{"compound": "V2ZrSe4Te2", "space_group": "P3m1, No. 156", "system": "AFM, alternating (10-10) planes", "method": "mBEEF", "near-Fermi-level density of states (DOS, window half-width ≈ 0.4 eV) [states/eV per atom]": 0.534, "maximum local spin moment [μB]": 1.603}
{"compound": "Ag3TlTiS4", "space_group": "P-43m", "method": "PBEsol", "V/N [A^3/atom]": 25}
{"compound": "Kr", "space_group": "Fm-3m", "system": "at 8 GPa", "method": "r2SCAN", "conduction-band effective mass [m₀]": 0.35, "experiment": "Kr (solid, Fm-3m) at ambient pressure: electron mass 0.5 m_e (from Wannier series of methyl iodide impurity, impurity absorption spectra)"}
{"compound": "Al2Pt2CoCrTi2", "space_group": "Pmmm, No. 47", "system": "uniaxially strained by +0.75% along [100]", "method": "PBEsol", "near-Fermi-level density of states (DOS, window half-width ≈ 0.2 eV) [states/eV per atom]": 0.464, "electron spin polarization in an energy window around EF [%]": 9.84, "maximum local spin moment [μB]": 0.669, "strain energy Es [meV/atom]": 0.435, "uniaxial tensile stress (negative in compression) [GPa]": 1.513}
{"compound": "Cd3AuCa", "space_group": "I4mm, No. 107", "method": "PBEsol", "D_calc [g cm⁻³]": 8.214, "mean nearest-neighbor separation [Å]": 2.841, "lattice parameter along the a axis [Å]": 4.176, "unit-cell parameter c [Å]": 13.31, "average distance from the Cd site to its first coordination shell [Å]": 2.906}
{"compound": "Pt3PdSe8", "space_group": "R-3, No. 148", "method": "v2-sregTM", "calculated E_gap [eV]": 0.0}
{"compound": "Sr3C", "space_group": "Cmme, No. 67", "method": "r2SCAN", "V/N [A^3/atom]": 37}
{"compound": "HfZrSr2O6", "space_group": "C2/m, No. 12", "method": "r2SCAN", "D_calc [g cm⁻³]": 6.508, "mean nearest-neighbor separation [Å]": 2.167, "lattice parameter along the a axis [Å]": 10.02, "unit-cell parameter b [Å]": 5.808, "unit-cell parameter c [Å]": 5.826, "β angle of the conventional unit cell [degrees]": 125.5}
{"compound": "AgSrBaP", "space_group": "F-43m, No. 216", "method": "AM05", "remark": "doubtful: the gap is so narrow that the bands may be crossed or inverted", "calculated E_gap [eV]": 0.1}
{"compound": "Cr3V3Ge2", "space_group": "R32, No. 155", "system": "under biaxial strain of -0.8% in the (0001) plane", "method": "r2SCAN", "calculated E_gap [eV]": 0.0}
{"compound": "Ti5Sn", "space_group": "Cmmm", "method": "HSE06", "V/N [A^3/atom]": 18}
{"compound": "AlMg2Si2", "space_group": "Immm, No. 71", "system": "uniaxially strained by -0.8% along [010]", "method": "N12-SX", "near-Fermi-level density of states (DOS, window half-width ≈ 0.2 eV) [states/eV per atom]": 0.277}
{"compound": "C8H6F3NO", "space_group": "P-1, No. 2", "method": "evGW@r²SCAN", "calculated minimum direct energy gap [eV]": 6.945}
{"compound": "MnSr3O", "space_group": "Pm-3m, No. 221", "method": "vdW-DF2", "net spin moment [μ_B/atom]": 0.8}
{"compound": "Pb2SSe", "space_group": "R3m, No. 160", "method": "LDA", "lowest optical-branch frequency at the BZ center (negative for an imaginary mode) [1/cm]": 53.49}
{"compound": "FeMoSrP2", "space_group": "I-4m2, No. 119", "method": "r2SCAN", "net spin moment [μ_B/atom]": 0.5}
{"compound": "PbZnSe2", "space_group": "P4/mmm", "system": "on the lattice of PbCdSe2", "method": "LDA", "calculated E_gap [eV]": 0.0}
{"compound": "Rb3CrO4", "space_group": "I-42m", "method": "PBEsol", "calculated E_gap [eV]": 0.0}
{"compound": "Pd4Mo", "space_group": "I4/m, No. 87", "method": "MACE-MPA-0 (machine-learned potential)", "arithmetic mean of the Voigt and Reuss shear moduli [GPa]": 78.82, "Young's modulus (Voigt–Reuss–Hill average) [GPa]": 208.2, "c11 [GPa]": 276.0, "c12 [GPa]": 133.0, "c13 [GPa]": 166.3, "c33 [GPa]": 258.1}
{"compound": "IrSnSr2O6", "space_group": "C2/m, No. 12", "method": "r²SCAN+D3(BJ)", "calculated E_gap [eV]": 0.0}
{"compound": "ZnCu2GeS4", "space_group": "Ama2, No. 40", "method": "HSE06", "calculated E_gap [eV]": 0.0, "experiment": "ZnCu2GeS4 (wurtz-stannite, Pmn21): band gap 2.25 eV (direct)"}
{"compound": "IrCo5Ni", "space_group": "Cmmm", "system": "+3% biaxial strain in the (100) plane", "method": "MACE-MPA-0 (machine-learned potential)", "V/N [A^3/atom]": 12}
{"compound": "K4Cd4As2BiSb", "space_group": "I4mm, No. 107", "system": "under biaxial strain of -1.2% in the (110) plane", "method": "r2SCAN", "strain energy Es [meV/atom]": 1.663, "average in-plane normal stress (+ tensile, − compressive) [GPa]": -0.754}
{"compound": "Ga6AlPSb6", "space_group": "Imm2", "system": "-1% biaxial strain in the (001) plane", "method": "HSE06", "lattice parameter along the a axis [Å]": 4.232, "unit-cell parameter b [Å]": 29.64, "unit-cell parameter c [Å]": 6.081, "D_calc [g cm⁻³]": 5.254, "mean nearest-neighbor separation [Å]": 2.566, "shortest center-to-vertex distance in the P coordination polyhedron [Å]": 2.394}
{"compound": "ZnCdMg2Te4", "space_group": "I-42m, No. 121", "system": "under biaxial strain of -1% in the (001) plane", "method": "r2SCAN", "V/N [A^3/atom]": 32}
{"compound": "NiFeTaTi", "space_group": "F-43m, No. 216", "method": "LDA", "near-Fermi-level density of states (DOS, window half-width ≈ 0.2 eV) [states/eV per atom]": 1.081, "avg. Fermi velocity vF [10⁵ m/s]": 3.081, "maximum local spin moment [μB]": 0.000}
{"compound": "Pt2FeTa", "space_group": "I4/mmm, No. 139", "system": "parallel (FM) spin order", "method": "TM", "near-Fermi-level density of states (DOS, window half-width ≈ 0.4 eV) [states/eV per atom]": 0.517, "electron spin polarization in an energy window around EF [%]": -40.78, "maximum local spin moment [μB]": 2.376}
{"compound": "BiBr3", "space_group": "R-3, No. 148", "method": "HSE06+D3", "D_calc [g cm⁻³]": 4.982, "mean nearest-neighbor separation [Å]": 2.859, "lattice parameter along the a axis [Å]": 7.226, "unit-cell parameter c [Å]": 19.84, "average nearest-neighbor distance at the 6-coordinate Bi site [Å]": 2.872, "experiment": "BiBr3 (P21/c): density 5720 kg/m³, or 5.72 g/cm³ (298 K)"}
{"compound": "PdRuF6", "space_group": "P-3", "method": "r2SCAN", "calculated E_gap [eV]": 0.0}
{"compound": "ZnTiBr6", "space_group": "R-3", "method": "PET-MAD-S 1.6 (machine-learned potential)", "remark": "without LO-TO splitting", "ω_max(Γ) [1/cm]": 232}
{"compound": "TiSn3SSe7", "space_group": "Pm", "system": "-1.6% biaxial strain in the (001) plane", "method": "HSE06+D3(BJ)", "near-Fermi-level density of states (DOS, window half-width ≈ 0.4 eV) [states/eV per atom]": 0.175}
{"compound": "PtCa2O4", "space_group": "Cmmm, No. 65", "method": "PBEsol", "remark": "doubtful", "direction-averaged hole mass mh (harmonic mean) [m₀]": 1.655}